compound  space group  case  method  remark  formation enthalpy [eV]
Sr2Mg6Sn3  P31m  neutral Mg-on-Sn antisite, 33-atom cell, from the pure elements  HSE06  doubtful: it includes the strain energy of another functional's geometry  1.81
TaW₃Mo₂N₆  Cm  neutral vacant Mo site (site 1 of 2), 36-site supercell, all Δμ = 0 relative to the elemental phases  HSE06  doubtful: it includes the strain energy of another functional's geometry  -2.50
Cd₂Hg₃STe₄  Cm  neutral vacant Hg site (site 1 of 3), 30-site supercell, all Δμ = 0 relative to the elemental phases  WC  doubtful: it includes the strain energy of another functional's geometry  1.73
La₂AlGe₂  P4/mbm  neutral H in an interstitial position, 30-site supercell, all Δμ = 0 relative to the elemental phases  r²SCAN  -  -0.23
TaMo3S7Se  P3m1  neutral Se-on-S antisite (site 3 of 7), 48-atom cell, from the pure elements  r2SCAN+D3(BJ)  -  0.65
Cd₅Zn₃Se₆Te₂  R3m  neutral Te self-interstitial, 48-site supercell, all Δμ = 0 relative to the elemental phases  optB88-vdW  doubtful: it includes the strain energy of another functional's geometry  1.69
TiSnS₃Se  P3m1  neutral vacant S site (site 2 of 6), 36-site supercell, all Δμ = 0 relative to the elemental phases  rev-vdW-DF2  -  1.53
Ta₂WVS₈  Pmm2  neutral F in an interstitial position, 24-site supercell, all Δμ = 0 relative to the elemental phases  HSE06+D3(BJ)  doubtful: it includes the strain energy of another functional's geometry  -1.20
TiNbMo14  Cmmm  neutral Nb-on-Mo antisite (site 3 of 6), 32-atom cell, from the pure elements  PET-OMAD-S (machine-learned potential)  -  0.08
PtAuGa₂  P3̄m1  neutral vacant Pt site, 36-site supercell, all Δμ = 0 relative to the elemental phases  PBEsol  -  1.63
In₆Ga₂As₇Sb  Cm  neutral vacant As site (site 5 of 7), 48-site supercell, all Δμ = 0 relative to the elemental phases  PET-OMat-S+D3(BJ) (machine-learned potential)  -  2.03
MgCu₅  P6/mmm  neutral vacant Cu site (12-fold site), 36-atom host supercell, Cu-rich regime  r²SCAN  -  1.03
Hf₃Ge  P1  neutral Hf self-interstitial, 32-atom host supercell, Ge-rich regime  r2SCAN+SOC  doubtful: it includes the strain energy of another functional's geometry  4.84
WMoS₃Te  R3m  neutral S antisite on the Mo site, 24-site supercell, all Δμ = 0 relative to the elemental phases  HSE06  doubtful: it includes the strain energy of another functional's geometry  4.90
LaScNiP₂  P6₃mc  neutral La antisite on the Sc site, 30-site supercell, all Δμ = 0 relative to the elemental phases  PBEsol  -  1.42
SrAg₂Zn  R3m  neutral vacant Zn site, 32-site supercell, all Δμ = 0 relative to the elemental phases  PBEsol  doubtful  0.78